Computed values

We ran MS1 on Bi_{Ge} in chalcopyrite-type ZnGeP₂ (1 out of 16) (remark: doubtful: it includes the strain energy of another functional's geometry) and found that its substitution energy E_sub is 2.29 eV.
We ran MS1 on a neutral O vacancy (site 2 of 4) in CuInW2O8 [P2] (24-atom cell, from the pure elements) (remark: doubtful: it includes the strain energy of another functional's geometry) and found that its energy of formation is 4.73 eV.